pristine copper (111) substrate, C atom (bonded to 3 H and Si; one of 3 alike) of intact adsorbed SiMe3(OH), coverage = 1.14/nm2
functional: r2SCAN ΔSCF on r2SCAN+rVV10 geometries
remark: not checked against measurements
initial-state part of the C 1s shift (relative to C bonded to 3 H and Si in gaseous SiMe3(OH), after adding the adsorbate-free surface's work function): 1.08 eV

SiO2 on the {0001} faces of 4H-SiC, C atom (bonded to 1 C at 1.57 Å and 3 Si at 1.92 to 1.94 Å; 1.7 Å from the defect's centre; 5.9 Å into the 4H-SiC from the interface at the C face (000-1) of 4H-SiC) at a Si vacancy (charge +1; spin moment 1 μB; 6.4 Å into the 4H-SiC from the interface at the C face (000-1) of 4H-SiC) in a stack
functional: PBEsol ΔSCF on HSE06 geometries
remark: atoms' shifts narrowly missed their lab check; one small model of the interface; atoms move off their sites
C 1s chemical shift due to initial-state effects, relative to the same atom in the defect-free system: 1.14 eV
final-state contribution to the C 1s core-level shift relative to the same atom without the defect: -0.09 eV

OH-terminated amorphous SiO2 (4.1 OH nm⁻²), C atom (in C2H6NSb; bonded to 3 H and N; one of 2 alike) of the adsorbed product of the step O-H* + O-Sb(NMe2)2* → (O)2Sb(NMe2)* + HNMe2 (earlier: Sb(NMe2)3 binds at O-H and loses NMe2 as HNMe2), coverage = 0.69/nm2
functional: r2SCAN ΔSCF on r2SCAN+rVV10 geometries
remark: not checked against measurements; one small patch, and a learned potential made the glass; the surface is metastable, as it has a lower form; the product may have lower forms
initial-state part of the C 1s shift (relative to C bonded to 3 H and N in gaseous Sb(NMe2)3): 0.65 eV

clean AlN(10-10) surface, C atom (bonded to 2 F and C) of intact adsorbed hexafluorobutadiene, coverage = 1.08/nm2
functional: r2SCAN ΔSCF on r2SCAN+rVV10 geometries
remark: not checked against measurements; at best metastable, as a reacted form is lower
C 1s chemical shift in the initial-state approximation, referenced to carbon bonded to 2 F and one C in the free C4F6 molecule: -0.06 eV

hydroxylated hexagonal La2O3(0001) (10.0 OH/nm²), C atom (bonded to 3 H and C) of intact adsorbed acetic acid, coverage = 0.83/nm2
functional: r2SCAN ΔSCF on r2SCAN+rVV10 geometries
remark: not checked against measurements; one of several forms of this termination; the surface is metastable, as it has a lower form; at best metastable, as a reacted form is lower; a bond of the surface opens
C 1s chemical shift in the initial-state approximation, referenced to carbon bonded to 3 H and one C in the free AcOH molecule: -1.25 eV

hydroxylated ZnO(10-10) surface of wurtzite with 3.0 terminal OH, 3.0 bridging OH and 3.0 H2O molecules per nm², C atom (in CHO2; bonded to H and 2 O) of reacted HCOOH (split into CHO2 (on Zn) and H (on O)), coverage = 0.75/nm2
functional: r2SCAN ΔSCF on r2SCAN+rVV10 geometries
remark: not checked against measurements; other products may be lower
initial-state part of the C 1s BE shift, referenced to C bonded to H and 2 O in gaseous HCOOH: -0.46 eV

(2×1)-reconstructed Si(100) surface with each dimer atom capped by one Cl, C atom (bonded to H, C and N; one of 2 alike) of intact adsorbed imidazole, coverage = 0.85/nm2
functional: r2SCAN ΔSCF on r2SCAN+rVV10 geometries
remark: not checked against measurements; a bond of the surface opens
initial-state part of the C 1s shift (relative to C bonded to H, C and N in gaseous imidazole, a mean over 2 such atoms): 2.60 eV

hydroxylated monoclinic ZrO2 (-111) facet with 4.5 μ-OH groups per nm², C atom (in C11H19O2; bonded to O and 2 C; one of 2 alike) of reacted 2,2,6,6-tetramethyl-3,5-heptanedione (enol) (split into C11H19O2 (on Zr) and H (on O)), coverage = 0.56/nm2
functional: r2SCAN ΔSCF on r2SCAN+rVV10 geometries
remark: not checked against measurements; other products may be lower
initial-state part of the C 1s shift (relative to C bonded to O and 2 C in gaseous Hthd, a mean over 2 such atoms): 0.50 eV